rMS-RPBEl gives MgZr₆Sn (#187) a density of states within about 0.4 eV of the Fermi energy of 0.901 states/eV per atom.
GGA-PBEsol predicts that Co₂PtPd (#123) has a density of states within about 0.4 eV of the Fermi energy of 1.196 states/eV per atom, a near-E_F spin polarization of -64.41 % and a largest single-site spin moment (m_max) of 1.921 μ_B.
GGA-PBEsol predicts that magnesium-site cadmium in Mg₂Pd₅Al (#55) (on 1 of 8 sublattice sites) has a density of states within about 0.4 eV of the Fermi energy of 0.253 states/eV per atom.
HISS predicts that Ti₂WMoC₃ (#1) has a density of states within about 0.4 eV of the Fermi energy of 0.265 states/eV per atom.
HSE gives a neutral platinum monovacancy in Pt₂CuGa (#139) (32 atoms/cell) a density of states within about 0.4 eV of the Fermi energy of 0.214 states/eV per atom.
HSE gives carbon-site boron (next to 2 Nb and 4 Zr) in Zr₃NbC₄ (#65) (6.25% B substitution) a density of states within about 0.4 eV of the Fermi energy of 0.171 states/eV per atom.
GGA-PBEsol predicts that aluminum-site gallium (next to 5 Al) in BaRhAl₆ (#123) (on 1 of 24 sublattice sites) has a density of states within about 0.4 eV of the Fermi energy of 0.379 states/eV per atom.
optPBE-vdW gives YPd3Al2 (P63/mmc) a density of states within about 0.4 eV of the Fermi energy of 0.458 states/eV per atom.
r²SCAN predicts that La₃AlO (#63) has a density of states within about 0.4 eV of the Fermi energy of 0.827 states/eV per atom.
GGA-PBEsol predicts that VCo (Pm-3m) has a density of states within about 0.4 eV of the Fermi energy of 1.236 states/eV per atom, a near-E_F spin polarization of 43.21 %, a largest single-site spin moment (m_max) of 1.176 μ_B, a MCA energy (positive for easy-axis anisotropy) of 0.000 meV atom⁻¹, a volumetric magnetocrystalline anisotropy K_mc (positive for easy axis, negative for easy plane) of 0.000 MJ/m³ and an orbital moment m_orb of the most strongly magnetic element of 0.037 μ_B.
GGA-PBEsol gives a neutral tantalum monovacancy (next to 8 Ta) in Ta₅Rh (#65) (36 atoms/cell) a density of states within about 0.4 eV of the Fermi energy of 0.819 states/eV per atom.
optB88-vdW predicts that BaAu₃Si (#107) has a density of states within about 0.4 eV of the Fermi energy of 0.414 states/eV per atom.
optB88-vdW gives Sc3PdGa5 (P-62m) a density of states within about 0.4 eV of the Fermi energy of 0.307 states/eV per atom.
HSE06+D3(BJ) gives a neutral hydrogen interstitial in YSb₄Te₇ (#164) (36 atoms/cell) a density of states within about 0.4 eV of the Fermi energy of 0.295 states/eV per atom.
BEEF-vdW predicts that Si substituting for Ge (7-fold site) in ZrNi2Ge3 (I4/mmm) (1 in 12) has a density of states within about 0.4 eV of the Fermi energy of 0.416 states/eV per atom.
HSE predicts that niobium-site molybdenum in MgNbPd₆ (#123) (on 1 of 4 sublattice sites) (remark: doubtful) has a density of states within about 0.4 eV of the Fermi energy of 0.227 states/eV per atom.
SOGGA gives Sr₃FeN₃ (#176) a density of states within about 0.4 eV of the Fermi energy of 0.377 states/eV per atom and a largest single-site spin moment (m_max) of 1.575 μ_B.
HISS predicts that Pb substituting for In in Mg2AuIn (P4/mmm) (1 in 8) has a density of states within about 0.4 eV of the Fermi energy of 0.302 states/eV per atom.
GGA-PBEsol predicts that a neutral nickel monovacancy in RuPtNiAl₃ (#99) (24 atoms/cell) has a density of states within about 0.4 eV of the Fermi energy of 0.343 states/eV per atom.
r²SCAN gives PtFe₅ (#2) a density of states within about 0.4 eV of the Fermi energy of 0.495 states/eV per atom, a near-E_F spin polarization of -50.08 % and a largest single-site spin moment (m_max) of 2.903 μ_B.
BEEF-vdW gives Ba5Bi2P (P-1) a density of states within about 0.4 eV of the Fermi energy of 0.603 states/eV per atom.
HSE gives La₂Pd₄Sn₃Ge (#21) a density of states within about 0.4 eV of the Fermi energy of 0.451 states/eV per atom.
TM gives a neutral O vacancy (next to 2 Ir and 1 Mo) in MoIr3O8 (R-3) (24-atom cell) a density of states within about 0.4 eV of the Fermi energy of 0.398 states/eV per atom.
r²SCAN gives rhodium-site silver (next to 8 Pt and 4 Rh) in Rh₃Pt₄Pd (#12) (on 1 of 12 sublattice sites) a density of states within about 0.4 eV of the Fermi energy of 1.482 states/eV per atom.